[DD-PBE0 on HSE06 geometries] monoclinic ZrO2 in P21/c, Al on Zr's site next to La on Zr's site, charge -1, spin 1/2, about C1 symmetry, nucleus: Zr with 7 O at 2.08 to 2.22 Å, 3.1 Å from the atom with the most spin (remark: this charge is never the stable one; the isotropic part lacks core polarization): axial hyperfine parameter b of ⁹¹Zr (defined by A∥ = a + 2b) = 0.25 MHz